First-principles data

According to r²SCAN, Ni4GaGe3 [Pmc21] has a permittivity at 633 nm (ε1) of -1.3 and a permittivity at 633 nm (ε2) of 17. According to r2SCAN+U+rVV10, NaV2Br8 [C2/m] has a calculated whole band gap of the insulating spin of 3.47 eV. At the r²SCAN level, YAu3Zn3 [R-3, No. 148] shows a mean Bader basin volume (Y) of 14.8 Å³, a mean Bader basin volume (Au) of 23.1 Å³ and a mean Bader basin volume (Zn) of 15.1 Å³. At the r²SCAN level, YbCu2Si2 [I4/mmm] shows a mean Bader charge (Yb) of 1.46 e, a mean Bader charge (Cu) of -0.30 e and a mean Bader charge (Si) of -0.43 e. According to r2SCAN+rVV10, Cs2PbSe2S [C2/m] has a volume of 39.0 Å³ per atom. According to r2SCAN+rVV10, Y6SnSe5 [C2/m] has a mean Bader charge (Y) of 1.70 e, a mean Bader charge (Sn) of -2.05 e and a mean Bader charge (Se) of -1.63 e. At the r²SCAN level, Sc3SbO7 [Cmcm, No. 63] shows an electron mass (along c) of 0.99 m_e, an electron mass (along a) of 1.5 m_e and an electron mass (along b) of 19 m_e. At the r²SCAN level, Hf5Ru4Cu [P4/mmm, No. 123] shows a calculated band gap with spin-orbit coupling of 0.00 eV. According to r²SCAN, Mg2Rh2In [Immm, No. 71] has a bulk modulus of 101 GPa. According to r²SCAN, Ni3Cu2Zn2 [C2/m, No. 12] has a mean Bader charge (Ni) of -0.13 e, a mean Bader charge (Cu) of -0.06 e and a mean Bader charge (Zn) of 0.25 e. At the r²SCAN level, Sc7Zr5 [Cm, No. 8] shows a volume of 24.1 Å³ per atom. According to r²SCAN, Ca6Ge2O [P21/c] has an electron mass (at 5° from the normal to the ab plane) of 0.45 m_e, an electron mass (at 5° from a) of 0.69 m_e and an electron mass (along b) of 0.76 m_e.